DFT results

At the ωB97M-V/C-PCM//B3LYP-D4 level, H3PO4-induced Si–O bond rupture in aqueous solution for the borosilicate glass model Si(OH)3-OB(OH)2 (3 further explicit waters, etchant at 1 mol/L, associative path) (remark: this method missed its lab check) shows a Gibbs energy barrier at 25 °C (largest rise from the reactants or any minimum reached first) of 56.3 kJ/mol and a log10 of the Eyring rate per bond in s⁻¹ (25 °C, 1 mol/L of etchant) of 2.9. At the ωB97M-V/C-PCM//B3LYP-D4 level, aqueous Ga-Sb scission with HF as the etching species (Ga(OH)2(H2O)-SbH2 cluster for GaSb) (3 further explicit waters, etchant at 1 mol/L, an alternative to the lowest path found, direct path with no adduct) (remark: this method missed its lab check; the metal has fewer neighbors than in many solids, so may react far more easily than its film; the metal may hold too few waters; ωB97M-V's barriers on metals are below measured ones) shows a Gibbs energy barrier at 25 °C (largest rise from the reactants or any minimum reached first) of 153.8 kJ/mol. According to PBE0-D3(BJ)/SMD//B3LYP-D4, the aqueous oxidation of the Si-Si bond of SiF-Si at a corner of a ten-atom cage cut from silicon and capped with H, as on a (111) face (a cluster model of silicon) by HO2⁻ (3 further explicit waters, etchant at 1 mol/L, an alternative to the lowest path found, multistep oxidation) (remark: this method missed its lab check) has a Gibbs energy barrier at 25 °C (largest rise from the reactants or any minimum reached first) of 73.1 kJ/mol. According to LC-ωPBE-D3(BJ)/SMD//B3LYP-D4, the aqueous cleavage of the Si-O bond of Si(OSiH3)(OH)2-OSiH3 (a cluster model of SiO2) by water (helped by H2SO4) (3 further explicit waters, etchant at 1 mol/L, its parts already together, associative path) (remark: this method missed its lab check) has a Gibbs energy barrier at 25 °C (largest rise from the reactants or any minimum reached first) of 72.4 kJ/mol and a log10 of the Eyring rate per bond in s⁻¹ (25 °C, 1 mol/L of preassociated etchant) of 0.1.